DFT results

1. trigonal Np2BiRb3O9 (P-3m1): r2SCAN+U largest spin magnetic moment in an atom-centered sphere 1.11 μB